Relaxed structures from a DFT study of these cases:
- trimethylaluminium adsorbed on a disordered RuO2 layer on Ru(0001), with 3.8 OH per nm² (a model of ruthenium's native oxide)
- the reaction AlMe3 → AlMe2* + Me* (AlMe3 = trimethylaluminium) on a disordered RuO2 layer on Ru(0001), with 3.8 OH per nm² (a model of ruthenium's native oxide)
- the reaction O-H* + AlMe3 → O-AlMe2* + CH4 (AlMe3 = trimethylaluminium) on a disordered RuO2 layer on Ru(0001), with 3.8 OH per nm² (a model of ruthenium's native oxide)
- the reaction AlMe3 → C3H8Al* + H* (by C-H scission; AlMe3 = trimethylaluminium) on a disordered RuO2 layer on Ru(0001), with 3.8 OH per nm² (a model of ruthenium's native oxide)

They can include metastable forms and reference structures, such as a clean host or a free molecule. Learned potentials proposed many of the starting structures, and made any amorphous part.

A slab (AlC3H15O35Ru91, net moment 5.7 μB), relaxed in r2SCAN+rVV10 with the first 25 atoms held:
145
Lattice="13.485 0 0 -6.7425 11.6784 0 0 0 30" pbc="T T F"
Ru 1.348 0.779 6
Ru 4.045 0.779 6
Ru 6.742 0.779 6
Ru 9.44 0.779 6
Ru 12.136 0.779 6
Ru 0 3.114 6
Ru 2.697 3.114 6
Ru 5.394 3.114 6
Ru 8.091 3.114 6
Ru 10.788 3.114 6
Ru -1.348 5.45 6
Ru 1.348 5.45 6
Ru 4.045 5.45 6
Ru 6.742 5.45 6
Ru 9.44 5.45 6
Ru -2.697 7.786 6
Ru 0 7.786 6
Ru 2.697 7.786 6
Ru 5.394 7.786 6
Ru 8.091 7.786 6
Ru -4.045 10.121 6
Ru -1.348 10.121 6
Ru 1.348 10.121 6
Ru 4.045 10.121 6
Ru 6.742 10.121 6
Ru 5.387 1.563 8.027
Ru 1.342 3.898 8.032
Ru 6.749 3.873 8.049
Ru 9.423 3.877 8.025
Ru -2.679 6.223 8.023
Ru -0.021 6.24 8.039
Ru 8.084 6.245 8.036
Ru -4.045 8.548 8.044
Ru -1.351 8.567 8.045
Ru 1.347 8.564 8.036
Ru 6.743 8.559 8.02
Ru -5.372 10.918 8.034
Ru -2.706 10.893 8.038
Ru 0.008 1.541 8.078
Ru 10.784 1.53 8.076
Ru 2.671 1.567 8.073
Ru 8.102 1.553 8.075
Ru -1.356 3.892 8.057
Ru 4.046 3.901 8.055
Ru 2.725 6.236 8.05
Ru 5.4 6.221 8.057
Ru 4.073 8.595 8.07
Ru -0.003 10.894 8.058
Ru 2.714 10.88 8.093
Ru 5.394 10.915 8.06
Ru 9.44 5.419 10.025
Ru 1.341 5.525 10.033
Ru 6.678 0.746 10.1
Ru 4.042 0.87 10.107
Ru 5.392 3.088 10.113
Ru 10.735 3.082 10.059
Ru -0.028 3.184 10.081
Ru 2.623 3.173 10.145
Ru 6.767 5.398 10.086
Ru 4.093 5.466 10.149
Ru -2.701 7.727 10.084
Ru 5.42 7.711 10.148
Ru -0.027 7.794 10.113
Ru 2.769 7.794 10.099
Ru 8.155 7.786 10.133
Ru 1.246 10.024 10.138
Ru -3.98 10.06 10.111
Ru -1.305 10.129 10.139
Ru 6.826 10.251 10.054
Ru 1.318 0.833 10.222
Ru 12.174 0.845 10.207
Ru 9.432 0.852 10.218
Ru 8.113 3.029 10.174
Ru -1.305 5.445 10.185
Ru 4.244 10.068 10.277
O 2.593 10.747 11.386
O -0.697 4.248 11.796
O -2.785 9.831 11.845
O 9.001 2.121 11.872
O 9.549 5.04 11.933
O 6.529 0.532 12.009
O 4.015 1.31 11.988
O 1.163 6.045 11.997
O 11.993 1.218 12.145
O 2.279 3.445 12.1
O 6.739 5.062 12.063
O 5.624 7.476 12.078
O 2.976 7.933 12.076
O 1.327 1.049 12.243
O 8.43 7.639 12.153
Ru 6.809 8.974 12.242
O 5.082 10.026 12.225
Ru 6.513 11.441 12.343
Ru 4.162 3.25 12.379
O 4.125 5.29 12.361
Ru -3.911 11.517 12.357
Ru 7.053 2.317 12.629
Ru -3.036 7.983 12.642
Ru 1.678 9.334 12.649
Ru -2.153 5.509 12.709
Ru -0.295 7.46 12.692
Ru -0.845 10.374 12.752
O -5.422 10.302 12.903
Ru 0.852 4.481 13.14
Ru 8.181 5.79 13.133
Ru 2.643 6.418 13.244
Ru 5.736 6.053 13.45
O 5.454 2.687 13.577
O -1.464 8.658 13.605
O 8.06 3.849 13.712
O -0.524 5.801 13.802
O -3.453 6.472 13.815
O 1.279 7.809 13.818
O 0.739 10.518 13.763
O 11.022 3.895 13.921
O -2.432 11.25 13.857
O 0.142 2.967 13.965
H 7.926 0.448 14.091
H 4.599 0.468 14.09
Ru 11.975 2.049 14.136
Ru 9.485 2.546 14.072
O 7.814 1.417 14.269
O 12.961 0.273 14.383
O 10.413 0.931 14.408
O 7.2 6.897 14.352
O 4.226 7.006 14.446
O 2.288 4.836 14.563
H 5.698 3.944 14.7
H 5.557 11.344 14.743
O 5.569 4.876 14.954
H 4.181 6.507 15.277
H 1.86 5.138 15.375
Al 11.05 3.897 15.704
C 9.153 3.068 16.162
H -0.194 1.902 16.276
C -1.245 2.181 16.3
H 8.382 2.307 16.263
H 8.66 4.042 16.26
H -2.801 6.281 16.41
H -1.104 5.869 16.555
H 11.64 1.365 16.7
C -2.116 5.493 16.729
H 9.792 2.876 17.045
H -1.255 2.985 17.067
H -2.245 5.341 17.804

A slab (AlC3H15O35Ru91, net moment 0.8 μB), relaxed in r2SCAN+rVV10 with the first 25 atoms held:
145
Lattice="13.485 0 0 -6.7425 11.6784 0 0 0 30" pbc="T T F"
Ru 1.348 0.779 6
Ru 4.045 0.779 6
Ru 6.742 0.779 6
Ru 9.44 0.779 6
Ru 12.136 0.779 6
Ru 0 3.114 6
Ru 2.697 3.114 6
Ru 5.394 3.114 6
Ru 8.091 3.114 6
Ru 10.788 3.114 6
Ru -1.348 5.45 6
Ru 1.348 5.45 6
Ru 4.045 5.45 6
Ru 6.742 5.45 6
Ru 9.44 5.45 6
Ru -2.697 7.786 6
Ru 0 7.786 6
Ru 2.697 7.786 6
Ru 5.394 7.786 6
Ru 8.091 7.786 6
Ru -4.045 10.121 6
Ru -1.348 10.121 6
Ru 1.348 10.121 6
Ru 4.045 10.121 6
Ru 6.742 10.121 6
Ru 5.387 1.561 8.029
Ru 1.338 3.901 8.024
Ru 4.038 3.901 8.04
Ru 9.432 3.879 8.011
Ru -2.678 6.229 8.022
Ru -0.016 6.245 8.033
Ru -4.043 8.545 8.045
Ru 1.355 8.568 8.035
Ru 6.744 8.557 8.021
Ru -5.374 10.916 8.039
Ru -2.703 10.888 8.038
Ru 0.005 1.537 8.066
Ru 8.097 1.547 8.068
Ru 10.781 1.544 8.07
Ru 2.667 1.565 8.068
Ru -1.36 3.894 8.053
Ru 6.745 3.883 8.058
Ru 2.73 6.236 8.05
Ru 5.411 6.212 8.08
Ru 8.072 6.239 8.055
Ru -1.348 8.569 8.051
Ru 4.078 8.588 8.07
Ru -0.003 10.893 8.063
Ru 2.713 10.889 8.101
Ru 5.391 10.915 8.067
Ru 9.444 5.426 10.02
Ru 1.346 5.527 10.026
Ru 6.683 0.755 10.112
Ru 4.034 0.87 10.097
Ru 5.397 3.085 10.108
Ru 8.096 3.056 10.117
Ru 10.742 3.092 10.052
Ru -0.032 3.188 10.07
Ru 2.599 3.167 10.125
Ru 6.776 5.358 10.148
Ru -2.688 7.736 10.098
Ru -0.013 7.799 10.113
Ru 2.778 7.79 10.099
Ru 8.164 7.779 10.138
Ru 1.25 10.029 10.147
Ru -3.988 10.064 10.109
Ru 6.82 10.25 10.057
Ru 1.311 0.832 10.215
Ru 9.434 0.849 10.205
Ru 12.166 0.812 10.18
Ru -1.303 5.437 10.159
Ru 4.102 5.455 10.159
Ru 5.428 7.69 10.174
Ru -1.302 10.128 10.159
Ru 4.251 10.055 10.28
O 2.606 10.768 11.386
O -0.589 4.258 11.769
O -2.743 9.885 11.832
O 9.51 5.104 11.916
O 6.575 0.591 12.037
O 3.992 1.315 11.971
O 8.849 2.202 11.956
O 1.189 6.086 11.991
O 2.247 3.472 12.098
O 5.694 7.386 12.099
O 2.987 7.959 12.072
O 1.289 1.026 12.247
O 11.877 1.125 12.201
O 8.415 7.647 12.169
Ru 6.804 8.941 12.236
O 5.068 9.971 12.225
Ru 4.116 3.271 12.324
O 6.89 4.833 12.278
O 4.165 5.294 12.381
Ru 6.51 11.381 12.373
Ru -3.919 11.518 12.35
Ru 6.854 2.488 12.483
Ru -3.006 8.039 12.649
Ru -2.149 5.482 12.694
Ru -0.276 7.492 12.666
Ru 1.688 9.37 12.664
Ru -0.813 10.446 12.778
O -5.416 10.277 12.892
Ru 0.859 4.545 13.149
Ru 8.286 5.875 13.23
Ru 2.662 6.447 13.244
O 10.985 3.688 13.34
Ru 5.767 5.994 13.466
O 5.297 2.731 13.616
O -1.427 8.701 13.583
Ru 12.052 2.105 13.823
Ru 9.304 2.763 13.79
O -0.545 5.829 13.776
O -3.381 6.499 13.813
O 1.296 7.826 13.816
O 0.759 10.564 13.784
O -2.425 11.302 13.854
O 0.12 3.018 14.04
H 4.585 0.535 14.06
H 7.72 0.759 14.117
O 7.632 1.727 14.25
O 12.887 0.296 14.381
O 4.273 6.982 14.428
O 8.391 4.313 14.493
H -4.126 8.986 14.528
O 2.278 4.908 14.601
O 7.217 6.711 14.727
H 5.481 3.826 14.828
H 5.467 11.427 14.8
O 10.526 1.911 14.901
O 5.688 4.734 15.141
H 4.181 6.577 15.302
H 1.833 5.235 15.394
C -4.075 9.005 15.629
Al 7.329 5.164 15.705
H -5.413 10.705 15.8
H 7.267 9.134 15.885
H -3.16 9.537 15.888
H -3.986 7.969 15.959
C -5.319 9.684 16.174
H -5.291 9.727 17.266
C 7.865 5.105 17.556
H 8.897 5.443 17.683
H 7.809 4.088 17.955
H 7.235 5.737 18.186

A slab (AlC3H15O35Ru91, net moment 2.3 μB), relaxed in r2SCAN+rVV10 with the first 25 atoms held:
145
Lattice="13.485 0 0 -6.7425 11.6784 0 0 0 30" pbc="T T F"
Ru 1.348 0.779 6
Ru 4.045 0.779 6
Ru 6.742 0.779 6
Ru 9.44 0.779 6
Ru 12.136 0.779 6
Ru 0 3.114 6
Ru 2.697 3.114 6
Ru 5.394 3.114 6
Ru 8.091 3.114 6
Ru 10.788 3.114 6
Ru -1.348 5.45 6
Ru 1.348 5.45 6
Ru 4.045 5.45 6
Ru 6.742 5.45 6
Ru 9.44 5.45 6
Ru -2.697 7.786 6
Ru 0 7.786 6
Ru 2.697 7.786 6
Ru 5.394 7.786 6
Ru 8.091 7.786 6
Ru -4.045 10.121 6
Ru -1.348 10.121 6
Ru 1.348 10.121 6
Ru 4.045 10.121 6
Ru 6.742 10.121 6
Ru 5.387 1.56 8.027
Ru 1.339 3.9 8.027
Ru 4.037 3.902 8.041
Ru 6.741 3.885 8.046
Ru 9.432 3.882 8.012
Ru -2.678 6.227 8.023
Ru -0.017 6.244 8.034
Ru -4.043 8.545 8.045
Ru 1.355 8.567 8.036
Ru 6.745 8.557 8.023
Ru -5.373 10.916 8.04
Ru -2.702 10.887 8.039
Ru 0.005 1.539 8.07
Ru 8.098 1.546 8.064
Ru 10.782 1.541 8.071
Ru 2.669 1.565 8.069
Ru -1.358 3.893 8.056
Ru 2.731 6.237 8.05
Ru 5.412 6.213 8.079
Ru 8.075 6.239 8.056
Ru -1.345 8.57 8.05
Ru 4.08 8.589 8.071
Ru -0.003 10.892 8.062
Ru 2.714 10.884 8.094
Ru 5.393 10.917 8.07
Ru 9.449 5.43 10.026
Ru 1.348 5.525 10.027
Ru 6.687 0.754 10.108
Ru 4.038 0.869 10.099
Ru 8.104 3.05 10.109
Ru 5.393 3.086 10.103
Ru 10.741 3.091 10.053
Ru -0.031 3.188 10.076
Ru 2.606 3.17 10.127
Ru 6.781 5.355 10.145
Ru -2.684 7.737 10.095
Ru -0.009 7.797 10.114
Ru 2.78 7.79 10.1
Ru 8.168 7.777 10.138
Ru 1.252 10.029 10.147
Ru -3.992 10.065 10.109
Ru 6.822 10.253 10.06
Ru 1.313 0.831 10.211
Ru 12.169 0.814 10.188
Ru 9.428 0.855 10.203
Ru -1.302 5.438 10.165
Ru 4.105 5.455 10.16
Ru 5.43 7.69 10.173
Ru -1.301 10.129 10.164
Ru 4.253 10.056 10.28
O 2.61 10.77 11.384
O -0.603 4.261 11.779
O -2.73 9.889 11.826
O 8.873 2.238 11.867
O 9.532 5.111 11.926
O 6.595 0.604 12.035
O 4.007 1.312 11.975
O 1.198 6.077 11.992
O 2.267 3.464 12.103
O 5.702 7.383 12.096
O 2.998 7.951 12.072
O 1.294 1.018 12.243
O 11.889 1.136 12.215
O 8.422 7.646 12.17
Ru 6.809 8.941 12.237
O 5.069 9.968 12.225
Ru 4.139 3.26 12.332
O 6.907 4.83 12.28
O 4.18 5.285 12.384
Ru 6.509 11.381 12.377
Ru -3.911 11.517 12.351
Ru 6.883 2.501 12.469
Ru -2.996 8.044 12.643
Ru -2.136 5.498 12.707
Ru -0.262 7.492 12.668
Ru 1.701 9.367 12.662
Ru -0.798 10.453 12.776
O -5.413 10.278 12.888
Ru 0.866 4.54 13.151
Ru 8.295 5.878 13.235
Ru 2.672 6.439 13.244
O 10.997 3.723 13.433
Ru 5.78 5.994 13.465
O 5.338 2.738 13.62
O -1.413 8.706 13.576
Ru 9.344 2.801 13.849
O -0.526 5.834 13.784
O -3.376 6.519 13.82
O 1.311 7.823 13.815
O 0.778 10.571 13.776
Ru 12.052 2.095 13.86
O -2.414 11.3 13.854
O 0.137 2.994 14.018
H 4.593 0.534 14.061
H 7.776 0.765 14.111
O 7.69 1.736 14.224
O 12.894 0.283 14.39
O 4.284 6.978 14.426
H -4.136 8.968 14.546
O 8.427 4.361 14.561
O 2.287 4.899 14.6
O 7.223 6.742 14.71
H 5.53 3.835 14.842
H 5.483 11.41 14.817
O 10.585 1.898 14.973
O 5.719 4.747 15.151
H 4.193 6.572 15.299
H 1.841 5.227 15.392
C -4.084 9.029 15.645
Al 7.344 5.224 15.735
H -5.426 10.73 15.761
H 7.258 9.161 15.899
H -3.17 9.573 15.883
H -3.991 8.005 16.012
C -5.329 9.723 16.169
H -5.301 9.803 17.259
C 7.819 5.244 17.603
H 8.834 5.623 17.749
H 7.784 4.244 18.042
H 7.148 5.879 18.188

A slab (AlC3H15O35Ru91, net moment 5.7 μB), relaxed in r2SCAN+rVV10 with the first 25 atoms held:
145
Lattice="13.485 0 0 -6.7425 11.6784 0 0 0 30" pbc="T T F"
Ru 1.348 0.779 6
Ru 4.045 0.779 6
Ru 6.742 0.779 6
Ru 9.44 0.779 6
Ru 12.136 0.779 6
Ru 0 3.114 6
Ru 2.697 3.114 6
Ru 5.394 3.114 6
Ru 8.091 3.114 6
Ru 10.788 3.114 6
Ru -1.348 5.45 6
Ru 1.348 5.45 6
Ru 4.045 5.45 6
Ru 6.742 5.45 6
Ru 9.44 5.45 6
Ru -2.697 7.786 6
Ru 0 7.786 6
Ru 2.697 7.786 6
Ru 5.394 7.786 6
Ru 8.091 7.786 6
Ru -4.045 10.121 6
Ru -1.348 10.121 6
Ru 1.348 10.121 6
Ru 4.045 10.121 6
Ru 6.742 10.121 6
Ru 5.388 1.563 8.027
Ru 1.342 3.898 8.032
Ru 6.749 3.873 8.048
Ru 9.423 3.877 8.025
Ru -2.679 6.223 8.022
Ru -0.021 6.24 8.039
Ru 2.725 6.236 8.05
Ru 8.084 6.245 8.036
Ru -4.045 8.548 8.044
Ru -1.351 8.567 8.045
Ru 1.347 8.564 8.036
Ru 6.744 8.56 8.021
Ru -5.373 10.918 8.035
Ru -2.706 10.893 8.038
Ru 0.008 1.541 8.078
Ru 10.785 1.53 8.076
Ru 2.671 1.567 8.073
Ru 8.102 1.552 8.075
Ru -1.356 3.892 8.057
Ru 4.046 3.901 8.055
Ru 5.4 6.221 8.057
Ru 4.073 8.595 8.07
Ru -0.003 10.894 8.059
Ru 2.714 10.88 8.092
Ru 5.395 10.916 8.062
Ru 9.44 5.419 10.025
Ru 1.341 5.525 10.033
Ru 6.679 0.746 10.1
Ru 4.043 0.869 10.107
Ru 5.392 3.087 10.112
Ru 10.735 3.081 10.059
Ru -0.028 3.184 10.081
Ru 2.624 3.173 10.145
Ru 6.767 5.397 10.086
Ru 4.094 5.466 10.149
Ru -2.7 7.727 10.084
Ru 5.42 7.71 10.149
Ru -0.027 7.795 10.113
Ru 2.769 7.794 10.099
Ru 8.156 7.786 10.133
Ru 1.246 10.024 10.138
Ru -3.98 10.061 10.111
Ru -1.305 10.128 10.139
Ru 6.826 10.252 10.055
Ru 1.319 0.833 10.22
Ru 12.174 0.844 10.21
Ru 9.432 0.852 10.217
Ru 8.114 3.028 10.173
Ru -1.305 5.446 10.185
Ru 4.244 10.068 10.278
O 2.593 10.747 11.387
O -0.7 4.249 11.794
O -2.783 9.83 11.845
O 9.006 2.126 11.867
O 9.549 5.041 11.933
O 6.532 0.532 12.008
O 4.017 1.309 11.988
O 1.162 6.045 11.996
O 2.279 3.444 12.097
O 6.74 5.061 12.064
O 5.626 7.474 12.078
O 2.976 7.932 12.076
O 1.329 1.046 12.241
O 11.986 1.211 12.154
O 8.43 7.638 12.154
Ru 6.809 8.974 12.242
O 5.082 10.024 12.226
Ru 6.514 11.439 12.345
Ru 4.161 3.249 12.377
O 4.125 5.289 12.361
Ru -3.909 11.516 12.357
Ru 7.058 2.318 12.629
Ru -3.035 7.982 12.644
Ru 1.678 9.333 12.648
Ru -2.154 5.508 12.71
Ru -0.296 7.459 12.691
Ru -0.844 10.373 12.752
O -5.421 10.3 12.903
Ru 0.852 4.479 13.136
Ru 8.181 5.79 13.135
Ru 2.643 6.417 13.243
Ru 5.736 6.052 13.45
O 5.457 2.689 13.574
O -1.463 8.658 13.604
O 8.064 3.85 13.715
O -0.522 5.799 13.802
O -3.452 6.472 13.818
O 1.279 7.807 13.818
O 0.74 10.518 13.763
O 0.145 2.953 13.942
O 11.023 3.894 13.924
O -2.432 11.248 13.857
H 7.924 0.445 14.086
H 4.599 0.466 14.092
Ru 11.975 2.053 14.124
Ru 9.482 2.543 14.087
O 7.813 1.414 14.265
O 12.951 0.268 14.39
O 10.424 0.933 14.427
O 7.2 6.894 14.355
O 4.226 7.005 14.445
O 2.287 4.833 14.561
H 5.677 3.94 14.69
H 5.522 11.349 14.721
O 5.568 4.873 14.952
H 4.182 6.508 15.277
H 1.858 5.138 15.371
Al 10.996 3.909 15.707
H 8.103 3.254 16.117
C 9.114 2.859 16.189
H -0.593 1.474 16.289
C -1.171 2.396 16.292
H -1.419 6.101 16.339
H 9.112 1.84 16.568
H -0.454 3.177 16.576
H -3.147 6.157 16.635
C -2.261 5.523 16.728
H 9.564 3.475 16.998
H 11.578 2.247 17.098
H -2.089 5.333 17.791

A slab (AlC3H15O35Ru91, net moment 4.1 μB), relaxed in r2SCAN+rVV10 with the first 25 atoms held:
145
Lattice="13.485 0 0 -6.7425 11.6784 0 0 0 30" pbc="T T F"
Ru 1.348 0.779 6
Ru 4.045 0.779 6
Ru 6.742 0.779 6
Ru 9.44 0.779 6
Ru 12.136 0.779 6
Ru 0 3.114 6
Ru 2.697 3.114 6
Ru 5.394 3.114 6
Ru 8.091 3.114 6
Ru 10.788 3.114 6
Ru -1.348 5.45 6
Ru 1.348 5.45 6
Ru 4.045 5.45 6
Ru 6.742 5.45 6
Ru 9.44 5.45 6
Ru -2.697 7.786 6
Ru 0 7.786 6
Ru 2.697 7.786 6
Ru 5.394 7.786 6
Ru 8.091 7.786 6
Ru -4.045 10.121 6
Ru -1.348 10.121 6
Ru 1.348 10.121 6
Ru 4.045 10.121 6
Ru 6.742 10.121 6
Ru 5.387 1.56 8.032
Ru 1.338 3.898 8.026
Ru 4.036 3.898 8.04
Ru 9.432 3.88 8.008
Ru -2.68 6.226 8.022
Ru -0.019 6.244 8.034
Ru -4.044 8.545 8.042
Ru 1.353 8.567 8.035
Ru 6.742 8.559 8.017
Ru -5.375 10.915 8.039
Ru -2.701 10.89 8.04
Ru 0.003 1.54 8.067
Ru 8.1 1.547 8.064
Ru 10.783 1.543 8.071
Ru 2.669 1.569 8.073
Ru -1.36 3.895 8.058
Ru 6.744 3.882 8.061
Ru 2.729 6.235 8.052
Ru 5.411 6.21 8.074
Ru 8.075 6.239 8.053
Ru -1.346 8.57 8.052
Ru 4.075 8.589 8.07
Ru -0.002 10.891 8.058
Ru 2.712 10.887 8.101
Ru 5.393 10.914 8.072
Ru 9.44 5.416 10.033
Ru 1.343 5.527 10.028
Ru 6.687 0.751 10.111
Ru 4.034 0.87 10.102
Ru 5.396 3.086 10.11
Ru 8.082 3.056 10.11
Ru 10.737 3.091 10.056
Ru -0.033 3.186 10.075
Ru 2.6 3.164 10.147
Ru 6.775 5.364 10.141
Ru -2.691 7.736 10.09
Ru -0.016 7.795 10.113
Ru 2.773 7.794 10.098
Ru 8.162 7.781 10.128
Ru 1.248 10.026 10.146
Ru -3.993 10.066 10.105
Ru 6.823 10.251 10.066
Ru 1.312 0.829 10.203
Ru 9.437 0.85 10.201
Ru 12.168 0.811 10.187
Ru -1.303 5.441 10.17
Ru 4.102 5.454 10.158
Ru 5.424 7.69 10.156
Ru -1.303 10.126 10.16
Ru 4.252 10.052 10.285
O 2.601 10.767 11.386
O -0.609 4.273 11.772
O -2.727 9.894 11.819
O 6.589 0.548 12.033
O 3.988 1.302 11.981
O 8.93 2.177 11.961
O 9.509 5.105 11.951
O 1.185 6.089 11.992
O 2.217 3.463 12.1
O 5.674 7.388 12.07
O 8.438 7.659 12.131
O 2.972 7.971 12.068
O 1.285 1.003 12.244
O 11.888 1.119 12.212
Ru 6.806 8.929 12.246
O 5.063 9.959 12.231
Ru 4.09 3.275 12.337
O 6.884 4.83 12.253
Ru 6.893 2.438 12.427
O 4.145 5.293 12.385
Ru 6.505 11.36 12.383
Ru -3.924 11.507 12.357
Ru -3.002 8.046 12.628
Ru -2.157 5.507 12.714
Ru -0.278 7.49 12.671
Ru 1.675 9.377 12.671
Ru -0.815 10.45 12.806
O -5.417 10.259 12.903
Ru 0.852 4.548 13.146
Ru 8.249 5.872 13.243
Ru 2.665 6.452 13.243
O 11.005 3.702 13.362
O 5.378 2.749 13.471
Ru 5.785 5.994 13.464
O -1.437 8.701 13.584
Ru 12.064 2.098 13.832
Ru 9.328 2.783 13.788
O -0.542 5.838 13.782
O -3.4 6.546 13.813
O 1.293 7.829 13.816
O 0.753 10.555 13.815
O -2.503 11.22 13.874
O 0.122 3.015 14.036
H 7.752 0.761 14.139
O 7.66 1.733 14.222
H 4.423 0.404 14.284
O 8.403 4.275 14.331
O 12.902 0.299 14.387
O 4.276 6.986 14.398
O 7.135 7.006 14.353
O 2.315 4.876 14.537
H 5.504 11.433 14.843
O 10.543 1.907 14.904
H 6.658 4.243 14.978
O 5.799 4.711 15
H 3.27 2.612 15.26
H 4.184 6.689 15.322
H 1.991 5.128 15.413
H 4.653 1.751 15.995
C 3.902 2.534 16.151
Al 4.894 4.222 16.561
H 2.959 6.199 16.813
H 3.268 2.219 16.985
C 3.894 5.816 17.241
H 7.109 3.069 17.25
H 4.553 6.684 17.376
C 6.458 3.809 17.727
H 7.046 4.707 17.932
H 3.618 5.525 18.263
H 6.123 3.39 18.68

A slab (AlC3H15O35Ru91, net moment 0.8 μB), relaxed in r2SCAN+rVV10 with the first 25 atoms held:
145
Lattice="13.485 0 0 -6.7425 11.6784 0 0 0 30" pbc="T T F"
Ru 1.348 0.779 6
Ru 4.045 0.779 6
Ru 6.742 0.779 6
Ru 9.44 0.779 6
Ru 12.136 0.779 6
Ru 0 3.114 6
Ru 2.697 3.114 6
Ru 5.394 3.114 6
Ru 8.091 3.114 6
Ru 10.788 3.114 6
Ru -1.348 5.45 6
Ru 1.348 5.45 6
Ru 4.045 5.45 6
Ru 6.742 5.45 6
Ru 9.44 5.45 6
Ru -2.697 7.786 6
Ru 0 7.786 6
Ru 2.697 7.786 6
Ru 5.394 7.786 6
Ru 8.091 7.786 6
Ru -4.045 10.121 6
Ru -1.348 10.121 6
Ru 1.348 10.121 6
Ru 4.045 10.121 6
Ru 6.742 10.121 6
Ru 5.386 1.561 8.029
Ru 1.338 3.901 8.024
Ru 4.038 3.901 8.04
Ru 9.432 3.878 8.01
Ru -2.679 6.229 8.022
Ru -0.016 6.245 8.033
Ru -4.043 8.545 8.045
Ru 1.355 8.568 8.035
Ru 6.744 8.556 8.022
Ru -5.374 10.916 8.039
Ru -2.703 10.887 8.038
Ru 0.005 1.537 8.066
Ru 8.097 1.547 8.068
Ru 10.781 1.544 8.071
Ru 2.667 1.565 8.068
Ru -1.36 3.894 8.053
Ru 6.745 3.882 8.058
Ru 2.73 6.236 8.05
Ru 5.41 6.212 8.079
Ru 8.072 6.239 8.055
Ru -1.348 8.569 8.051
Ru 4.078 8.588 8.07
Ru -0.003 10.893 8.063
Ru 2.712 10.889 8.101
Ru 5.391 10.914 8.068
Ru 9.444 5.426 10.02
Ru 1.346 5.527 10.026
Ru 6.683 0.755 10.112
Ru 4.033 0.87 10.098
Ru 5.396 3.085 10.108
Ru 8.096 3.056 10.117
Ru 10.742 3.092 10.052
Ru -0.032 3.188 10.071
Ru 2.599 3.167 10.125
Ru 6.776 5.358 10.147
Ru -2.688 7.736 10.098
Ru -0.013 7.799 10.113
Ru 2.777 7.79 10.099
Ru 8.164 7.779 10.138
Ru 1.25 10.029 10.147
Ru -3.989 10.064 10.109
Ru 6.82 10.25 10.058
Ru 1.311 0.832 10.212
Ru 9.434 0.848 10.206
Ru 12.166 0.812 10.18
Ru -1.303 5.437 10.159
Ru 4.101 5.455 10.159
Ru 5.428 7.69 10.174
Ru -1.302 10.128 10.159
Ru 4.251 10.055 10.28
O 2.606 10.768 11.386
O -0.59 4.258 11.769
O -2.744 9.883 11.832
O 9.511 5.105 11.916
O 6.574 0.591 12.038
O 3.992 1.315 11.973
O 8.849 2.202 11.956
O 1.188 6.086 11.991
O 2.247 3.471 12.098
O 5.695 7.385 12.099
O 2.987 7.958 12.072
O 1.288 1.023 12.244
O 11.876 1.124 12.201
O 8.416 7.647 12.171
Ru 6.803 8.94 12.238
O 5.067 9.969 12.225
Ru 4.115 3.269 12.324
O 6.89 4.83 12.277
O 4.164 5.293 12.38
Ru 6.509 11.379 12.374
Ru -3.918 11.517 12.352
Ru 6.854 2.488 12.483
Ru -3.006 8.038 12.648
Ru -2.149 5.482 12.696
Ru -0.278 7.492 12.666
Ru 1.688 9.37 12.663
Ru -0.813 10.445 12.778
O -5.416 10.275 12.892
Ru 0.859 4.546 13.149
Ru 8.286 5.874 13.229
Ru 2.661 6.446 13.243
O 10.985 3.688 13.342
Ru 5.767 5.992 13.465
O 5.297 2.73 13.616
O -1.428 8.701 13.583
Ru 12.053 2.105 13.823
Ru 9.305 2.763 13.79
O -0.544 5.829 13.777
O -3.383 6.501 13.815
O 1.296 7.826 13.816
O 0.761 10.566 13.782
O -2.427 11.298 13.856
O 0.12 3.017 14.039
H 4.582 0.531 14.063
H 7.72 0.759 14.115
O 7.632 1.727 14.249
O 12.889 0.301 14.38
O 4.273 6.979 14.428
O 8.391 4.313 14.492
O 2.277 4.908 14.601
H -4.096 9.027 14.562
O 7.214 6.708 14.726
H 5.48 3.824 14.828
H 5.477 11.429 14.809
O 10.527 1.911 14.901
O 5.687 4.731 15.141
H 4.18 6.572 15.301
H 1.832 5.235 15.394
Al 7.328 5.162 15.705
C -4.148 9.006 15.662
H 7.181 9.155 15.724
H -5.477 10.716 15.798
H -4.094 7.959 15.963
H -3.256 9.52 16.021
C -5.429 9.676 16.125
H -5.505 9.659 17.215
C 7.867 5.101 17.554
H 8.861 5.534 17.691
H 7.911 4.073 17.924
H 7.179 5.651 18.202
